With HSE06 on r2SCAN geometries, we obtain for an O atom (bonded to 1 In, 1 Ga and 2 Zn; 2.58 Å from the defect) at an O vacancy holding one H (charge +1; as H on metal; the missing O was bonded to 3 In and 1 Zn; nearest metals In at 1.8 Å, In at 2.5 Å, In at 2.8 Å, In at 2.9 Å and Zn at 3.0 Å) in low-density amorphous structure of InGaZnO4 at 5.53 grams per cubic centimetre (remark: such values missed their lab check; a learned potential made the glass) a ¹⁷O NMR quadrupolar coupling parameter C_Q of 4.15 MHz.